Computed values

compound, space group, case, method, Seebeck coefficient with 10¹⁹ electrons per cm³ at 900 K by AMSET [μV/K], peak power factor with electrons at 900 K by AMSET [μW/(cm K²)], peak power factor with electrons at 900 K by AMSET along the best axis [μW/(cm K²)], ratio of the best axis's peak power factor with electrons at 900 K by AMSET to the worst axis's at that doping, peak figure of merit with electrons at 900 K for an assumed lattice
Ba3 Ga1 N3, P2_1/c, "temperature: 900, bands: hse06, carriers: electrons, doping: 19", "AMSET without the carriers' screening of phonons (r²SCAN's bands fitted to HSE06's, with spin-orbit coupling)", -530, 3.3, 5.3, 3.3, 0.27
wulfenite (lead(II) molybdate), I4_1/a, "temperature: 900, bands: hse06, carriers: electrons, doping: 19", "AMSET without the carriers' screening of phonons (r²SCAN's bands fitted to HSE06's, with spin-orbit coupling)", -547, 4.6, 6.5, 7.1, 0.37